First-principles data

Si at the Σ13 (431)[-111] STGB in bcc Mo, one solute per 1.01 nm² of boundary area
functional: RPBE
remark: only its sign in r2SCAN was checked against measurements
Rice-Wang change in the work of separation per solute atom (negative if embrittling) (solute at its most stable site on either fracture surface): -0.71 eV

S at the Σ5 (210)[001] symmetric tilt grain boundary in fcc Cu, one solute atom per 0.86 nm²
functional: r2SCAN meta-GGA
remark: only its sign was checked against measurements
Rice-Wang change in the work of separation per solute atom (negative if embrittling) (solute at its most stable site on either fracture surface): -1.48 eV
change in the work of separation per area (solute at its most stable site on either fracture surface): -0.28 J/m²

Si at the (21-31) twin boundary in hcp Ru, one solute atom per 0.93 nm²
functional: r2SCAN meta-GGA
remark: only its sign was checked against measurements; the host has moments that may be an artifact
Rice-Wang change in the work of separation per solute atom (negative if embrittling) (solute at its most stable site on either fracture surface): -0.75 eV
change in the work of separation per area (solute at its most stable site on either fracture surface): -0.13 J/m²